Calculated properties

| Crystal | Space group | Theory | Remark | Energy of mixing from Ca3V2O8 and Ca3Nb2O8 in the C2/m structure [meV/atom] |
|---|---|---|---|---|
| Ca3NbVO8 | Cm | r2SCAN0 | doubtful: the cell and its end members may not have kept one structure | 13.84 |